With DFT-PBEsol, we obtain for MgCuInTeS2 (Cm, no. 8) a density of states within about 0.4 eV of the Fermi level of 0.071 states/eV per atom, a shear modulus (Hill average) of 19.66 GPa, a Young's modulus (Hill average) of 53.09 GPa, a highest zone-centre vibration of the computed cell of 333.9 cm⁻¹, an energy of mixing from MgCuInTe3 and MgCuInS3 in the Cm structure of 15.88 meV/atom and a Poisson's ratio (Hill average) of 0.350.